First-principles data

DFT (r2SCAN) gives a pair of substitutional cobalt (replacing aluminum) and interstitial nitrogen atoms in aluminium (space group Fm-3m) (supercell of 108 sites, pair distance 3.46 Å, 2 shared host neighbours, N with 4 neighbouring Al) a shortest N-Al interatomic distance of 1.84 Å.